Simulation summary

With BEEF-vdW, on RPBE's structures, we obtain for a (10-10) slab of hexagonal Li2Pt in P6/mmm, hexagonal (slab: large) a BEEF-vdW adsorption energy of CO of -1.68 eV. Calculations on interstitial Na in β-Ga2O3 in C2/m with a hydrogen-like model (on r2SCAN's band mass) (remark: a hydrogen-like estimate) yield a defect donor level below the conduction band edge of 0.03 eV and a distance of the deepest charge transition level from the closer band edge of 0.03 eV. With r2SCAN+rVV10, we obtain for trigonal CdSbAs in P3m1, trigonal a calculated density of 7.01 g/cm3, a formation energy with respect to competing phases of 146 meV atom⁻¹, a cohesive energy Ec of 2.35 eV atom⁻¹ and a DOS at EF of 0.36 per eV per atom. Calculations on Ba2InNbO6 in Fm-3m with r2SCAN yield a CB to CB+1 separation ΔE at the CBM k-point of 0.63 eV, a smallest separation ΔE_min to the next band for near-edge hole states of 0.00 eV, an effective hole mass mh* along the direction of smallest mass of 2.14 m_e, a maximum eigenvalue of the hole effective-mass tensor of 2.14 m_e, an absolute VBM offset between spin channels of 0.00 eV and an energy separation to the next band at the valence band maximum of 0.00 eV.